* monoclinic zirconia in #14, nitrogen dopant on an oxygen site (N$_{\mathrm{O}}$), charge +2, spin 1/2, on the O site with 3 Zr at a mean 2.09 Å, about C1 symmetry, nucleus: Zr with 6 O at 2.06 to 2.27 Å and 1 N at 2.26 Å, 2.26 Å from the atom with the most spin: HSE06 (remark: the isotropic part lacks core polarization) axial ⁹¹Zr hyperfine coupling b (A∥ = a + 2b) 0.69 MHz
* monoclinic HZO (HfZrO$_4$) in #7, hafnium monovacancy neighboring an oxygen monovacancy (V$_{\mathrm{Hf}}$–V$_{\mathrm{O}}$), polar orthorhombic phase, Hf and Zr in alternate (001) planes, charge -1, spin 1/2, on the O site with 2 Hf and 1 Zr at a mean 2.11 Å, about C1 symmetry, nucleus: Zr with 7 O at 2.10 to 2.25 Å, 2.1 Å from the atom with the most spin: r²SCAN on HSE06 geometries (remark: this charge is never the stable one; the isotropic part lacks core polarization; in a test radical the isotropic part was over 25% off the all-electron value) axial ⁹¹Zr hyperfine coupling b (A∥ = a + 2b) -0.83 MHz